When FeCoNi3Pt3 (#12) is calculated with EAM (force field) (remark: doubtful: the cell and its end members may not have kept one structure), the mixing energy relative to FeCoPt6 and FeCoNi6 in the Fm-3m structure is -76.30 meV/atom.